non-crystalline InGaZnO4, O atom (bonded to 2 Ga and 1 Zn; 3.71 Å from the defect) at an O vacancy (charge 0; the missing O was bonded to 2 Ga and 1 Zn; nearest metals Ga at 1.6 Å, Ga at 1.6 Å, Zn at 2.0 Å, Zn at 3.8 Å and In at 3.8 Å)
functional: r2SCAN
remark: such values missed their lab check; a learned potential made the glass
electric quadrupole coupling constant C_Q of the O-17 nucleus: 4.74 MHz
EFG asymmetry parameter η: 0.40